Calculated properties

rev-vdW-DF2 with spin-orbit coupling predicts that an 8-layer stack of BN in Ab Bc Ca Ab Bc Ca Ab Bc stacking (sites lettered from the bottom, anions in capitals) (remark: not checked against measurements) has a share of the conduction band minimum on layer 3 from the bottom of 0.00 %, a share of the conduction band minimum on layer 4 from the bottom of 2 %, a share of the conduction band minimum on layer 5 from the bottom of 7 %, a share of the conduction band minimum on layer 6 from the bottom of 21 %, a share of the conduction band minimum on layer 7 from the bottom of 38 % and a share of the conduction band minimum on layer 8 from the bottom of 32 %.
r²SCAN+rVV10 gives few-layer WS$_{2}$ (8 layers, stacked AbA/BcB/CaC/AbA/BcB/CaC/AbA/BcB) (sites lettered from the bottom, anions in capitals) (remark: not checked against measurements) a share of the conduction band minimum on layer 3 from the bottom of 0.00 %, a share of the conduction band minimum on layer 4 from the bottom of 0.00 %, a share of the conduction band minimum on layer 5 from the bottom of 0.00 %, a share of the conduction band minimum on layer 6 from the bottom of 0.00 %, a share of the conduction band minimum on layer 7 from the bottom of 0.00 % and a share of the conduction band minimum on layer 8 from the bottom of 0.00 %.